the reaction acac* → CH3CCHC(CH3)O* + O* on Mo(110) (acac: acetylacetonate) was studied in rev-vdW-DF2 (remark: not checked against measurements), where its reaction energy with each species adsorbed separately equals -1.75 eV.
*CH2OH → *CHOH + *H on Ru(0001) predosed with oxygen to 3.9 atoms nm⁻² (1.02 nm² cell) was studied in optB88-vdW//rev-vdW-DF2 (remark: not checked against measurements), where its reaction energy with each species adsorbed separately equals -0.10 eV.